| compound | space group | system | functional | electron effective mass m* [m₀] |
|---|---|---|---|---|
| BZO (BaZrO3) | I4/mcm | shear strain of +6.75% between the [100] and [001] directions | r²SCAN | 0.51 |
| PbBiPO6 | P312 | - | LDA | 0.29 |